According to optB88-vdW, monoclinic CsGaSe₂ (space group C2/c) has a computed band gap of 2.4 eV.
According to r²SCAN, tetragonal Sr₂Ir₂GaSn (space group P4mm) has a computed band gap of 0.0 eV.